Formula, Symmetry, System, Method, Volume [Å³ per atom]
Mg3ZnO4, "P4/mmm, no. 123", at 2.5 GPa, rigid-ion Morse (force field), 9.3
SrHfO3 (strontium hafnium oxide), "Imma, no. 74", +1% uniaxial strain along [100], AM05, 13.6
Ta11Nb2Cr6Fe7, "R-3m, no. 166", -, GGA-PBE, 14.8
MgCuOS, Pmmm, -, GGA-PBE, 14.9